When Ba₄SbBr₅ (#12) is calculated with PBEsol, the energy of formation is -2.04 eV per atom.